Calculated properties

At the r2SCAN meta-GGA level, an O atom (bonded to 2 In and 1 Ga; 3.01 Å from the defect) at an O vacancy holding two H (charge 0; as two H on metals; the missing O was bonded to 2 In, 1 Ga and 1 Zn; nearest metals Ga at 1.8 Å, In at 2.2 Å, In at 2.3 Å, Zn at 2.3 Å and In at 3.6 Å) in a-InGaZnO₄ (cooling rate 270 K/ps) (remark: not checked against measurements; a learned potential made the glass; with the core hole its sign may differ) shows an initial-state ΔBE(O 1s) vs. the O mean in the defect-free film of -0.27 eV and an initial-state O 1s core-level shift (CLS) from the same atom's binding energy in the pristine structure of 0.00 eV.